DFT results

formula  symmetry  method  remark  result
monoclinic AuIn4Pd2  C2/m, #12  vdW-DF3-opt2  -  electronic DOS in a window of about ±0.2 eV centered on the Fermi energy 0.407 states/eV per atom
Mg3Pd4Ga2  P-3m1  r2SCAN+SOC  -  computed energy band gap 0.00 eV
Ga6N2P3As  P3m1  PBEsol  -  cell volume per atom 17.5 Å^3/atom
rhombohedral Cd3HgS2Te2  R3m, #160  PBEsol  without LO-TO splitting  top zone-centre optical mode 272 cm^-1